Simulation summary

HSE06 on r²SCAN geometries run on amorphous indium gallium oxide with an atomic In:Ga ratio of 1:5, O atom (bonded to 3 Ga; 3.19 Å from the defect) at interstitial H (charge +1; as a hydroxyl; nearest metals Ga at 2.3 Å, Ga at 2.5 Å, Ga at 2.6 Å, Ga at 2.7 Å and Ga at 2.9 Å) (remark: such values missed their lab check; a learned potential made the glass) finished: quadrupole coupling C_Q of ¹⁷O = 5.27 MHz
LAK on r²SCAN geometries run on amorphous Ga-Zn oxide (Ga:Zn = 2:1), O atom (bonded to 2 Ga and 2 Zn; to 1 Ga and 2 Zn without the defect; 3.80 Å from the defect) at an O vacancy with one H 2.5 Å away (charge -1; as H on metal; the missing O was bonded to 2 Ga and 2 Zn; the metals nearest to the vacant site are Zn at 1.6 Å, Ga at 2.1 Å, Ga at 2.2 Å, Zn at 2.4 Å and Ga at 3.6 Å) (remark: such values missed their lab check; a learned potential made the glass; metals trap two of the electrons) finished: quadrupole coupling C_Q of ¹⁷O = -3.09 MHz
LAK on r²SCAN geometries run on amorphous gallium zinc oxide with an atomic Ga:Zn ratio of 5:1, O atom (bonded to 3 Ga; 2.50 Å from the defect) at interstitial H (charge +1; as a hydroxyl; nearest metals Ga at 2.4 Å, Ga at 2.4 Å, Ga at 2.4 Å, Ga at 2.5 Å and Ga at 2.9 Å) (remark: such values missed their lab check; a learned potential made the glass) finished: quadrupole coupling C_Q of ¹⁷O = 5.90 MHz
r2SCAN meta-GGA run on a-InGaZnO (In:Ga:Zn = 1:4:1), O atom (bonded to 1 In and 2 Ga; to 2 In and 2 Ga without the defect; 2.48 Å from the defect) at interstitial H (charge -1; as a hydroxyl; nearest metals Ga at 2.4 Å, In at 2.4 Å, Ga at 2.5 Å, Zn at 2.6 Å and Ga at 2.7 Å) (remark: such values missed their lab check; a learned potential made the glass; metals trap two of the electrons, and in HSE06 such forms are almost never as stable as charge +1) finished: quadrupole coupling C_Q of ¹⁷O = 4.91 MHz, field-gradient asymmetry η = 0.18
LAK on r²SCAN geometries run on a-InGaZnO (In:Ga:Zn = 1:1:2), O atom (bonded to 2 In and 1 Ga; 3.75 Å from the defect) at an O vacancy with one H 4.3 Å away (charge -1; as H on metal; the missing O was bonded to 2 In and 2 Zn; the metals nearest to the vacant site are In at 1.7 Å, Zn at 1.9 Å, Zn at 2.0 Å, Zn at 2.6 Å and Zn at 3.3 Å) (remark: such values missed their lab check; a learned potential made the glass; it may ionize in a larger cell; metals trap two of the electrons, and in HSE06 such forms are almost never as stable as charge +1; includes a lasting rearrangement of the glass) finished: quadrupole coupling C_Q of ¹⁷O = 3.29 MHz
LAK on r²SCAN geometries run on amorphous In-Ga oxide (In:Ga = 1:2), O atom (bonded to 1 In and 2 Ga; 3.50 Å from the defect) at interstitial H (charge +1; as a hydroxyl; nearest metals Ga at 2.5 Å, In at 2.9 Å, In at 2.9 Å, Ga at 3.0 Å and Ga at 3.2 Å) (remark: such values missed their lab check; a learned potential made the glass; the structure isn't a minimum in HSE06) finished: quadrupole coupling C_Q of ¹⁷O = 4.52 MHz
LAK on r²SCAN geometries run on a-InGaZnO (In:Ga:Zn = 2:3:1), O atom (bonded to 3 Ga at 1.84 to 1.98 Å), non-defective cell, melt-quench realization 5 (remark: such values missed their lab check; a learned potential made the glass) finished: quadrupole coupling C_Q of ¹⁷O = 5.54 MHz
r²SCAN with semicore states run on a-InGaZnO (In:Ga:Zn = 3:1:1), O atom (bonded to 2 In and 1 Zn at 1.89 to 2.12 Å), non-defective cell, melt-quench realization 5 (remark: such values missed their lab check; a learned potential made the glass; the sign means little, as η is near 1) finished: quadrupole coupling C_Q of ¹⁷O = -5.17 MHz
LAK on r²SCAN geometries run on a-InGaZnO (In:Ga:Zn = 1:2:1), O atom (bonded to 1 In and 2 Ga at 1.84 to 2.39 Å), non-defective cell, melt-quench realization 6 (remark: such values missed their lab check; a learned potential made the glass) finished: quadrupole coupling C_Q of ¹⁷O = 5.08 MHz
HSE06 on r²SCAN geometries run on a-InGaZnO (In:Ga:Zn = 5:1:6), O atom (bonded to 2 In and 2 Zn; 2.67 Å from the defect) at interstitial H (charge -1; as H on metal; nearest metals Zn at 1.6 Å, In at 2.0 Å, Zn at 2.4 Å, Zn at 2.6 Å and Zn at 3.2 Å) (remark: such values missed their lab check; a learned potential made the glass; usually not the lowest form at this charge; includes a lasting rearrangement of the glass) finished: quadrupole coupling C_Q of ¹⁷O = 1.88 MHz
LAK on r²SCAN geometries run on amorphous indium gallium oxide with an atomic In:Ga ratio of 3:1, O atom (bonded to 2 In and 1 Ga; 2.52 Å from the defect) at interstitial H (charge -1; as a hydroxyl; nearest metals Ga at 2.3 Å, In at 2.4 Å, Ga at 2.6 Å, In at 2.6 Å and In at 3.4 Å) (remark: such values missed their lab check; a learned potential made the glass; it may ionize in a larger cell; metals trap two of the electrons, and in HSE06 such forms are almost never as stable as charge +1) finished: quadrupole coupling C_Q of ¹⁷O = 5.37 MHz
HSE06 on r²SCAN geometries run on amorphous InGaZnO4, O atom (bonded to 1 In, 1 Ga and 2 Zn; 3.64 Å from the defect) at an O vacancy with one H 2.3 Å away (charge +1; as H on metal; the missing O was bonded to 1 In, 1 Ga and 2 Zn; the metals nearest to the vacant site are Ga at 2.0 Å, Zn at 2.2 Å, Zn at 2.4 Å, In at 3.0 Å and Ga at 3.1 Å) (remark: such values missed their lab check; a learned potential made the glass) finished: quadrupole coupling C_Q of ¹⁷O = 3.19 MHz
r²SCAN with semicore states run on amorphous indium gallium oxide with an atomic In:Ga ratio of 2:1, O atom (bonded to 3 In and 1 Ga at 1.85 to 2.33 Å), non-defective cell, melt-quench realization 6 (remark: such values missed their lab check; a learned potential made the glass; the sign means little, as η is near 1) finished: quadrupole coupling C_Q of ¹⁷O = -3.22 MHz
LAK on r²SCAN geometries run on amorphous Ga-Zn oxide (Ga:Zn = 1:5), O atom (bonded to 4 Zn; 2.91 Å from the defect) at an O vacancy holding one H (charge -1; as H on metal; the missing O was bonded to 4 Zn; nearest metals Zn at 1.6 Å, Zn at 1.7 Å, Zn at 1.7 Å, Zn at 2.2 Å and Zn at 3.5 Å) (remark: such values missed their lab check; a learned potential made the glass; metals trap two of the electrons, and in HSE06 such forms are almost never as stable as charge +1) finished: quadrupole coupling C_Q of ¹⁷O = -1.84 MHz
LAK on r²SCAN geometries run on amorphous indium zinc oxide with an atomic In:Zn ratio of 1:2, O atom (bonded to 1 In and 3 Zn; 2.85 Å from the defect) at an O vacancy holding one H (charge +1; as H on metal; the missing O was bonded to 1 In and 3 Zn; nearest metals Zn at 1.7 Å, Zn at 2.0 Å, Zn at 2.3 Å, In at 2.8 Å and In at 3.1 Å) (remark: such values missed their lab check; a learned potential made the glass; includes a lasting rearrangement of the glass) finished: quadrupole coupling C_Q of ¹⁷O = -1.77 MHz
HSE06 on r²SCAN geometries run on amorphous In-Ga oxide (In:Ga = 1:1), O atom (neighbours Ga at 1.85 Å (which has 4 O), Ga at 1.88 Å (5 O), In at 2.00 Å (5 O); 2.44 Å from the defect) at interstitial H (charge -1; as H on metal; nearest metals Ga at 1.8 Å, In at 2.1 Å, In at 2.3 Å, In at 3.0 Å and Ga at 3.3 Å) (remark: such values missed their lab check; a learned potential made the glass; usually not the lowest form at this charge) finished: quadrupole coupling C_Q of ¹⁷O = 5.11 MHz, field-gradient asymmetry η = 0.27